Computed values

According to binary-encounter-Bethe (BEB) theory on Hartree-Fock orbitals with an ωB97M-V threshold, gaseous Hf(CF3)Cl3 (name: trichloro(trifluoromethyl)hafnium) (remark: not checked against measurements; Hartree-Fock's electronic state may differ from DFT's) has a total electron-impact ionization cross section at 100 eV of 15.6 Å², a total electron-impact ionization cross section at 200 eV of 13.1 Å², a total electron-impact ionization cross section at 500 eV of 8.04 Å² and a total electron-impact ionization cross section at 1000 eV of 4.97 Å².
At the binary-encounter-Bethe (BEB) theory on Hartree-Fock orbitals with an ωB97M-V threshold level, gaseous GeF3I (name: trifluoroiodogermane) (remark: not checked against measurements) shows a total electron-impact ionization cross section at 100 eV of 9.25 Å², a total electron-impact ionization cross section at 200 eV of 7.73 Å², a total electron-impact ionization cross section at 500 eV of 4.78 Å² and a total electron-impact ionization cross section at 1000 eV of 2.97 Å².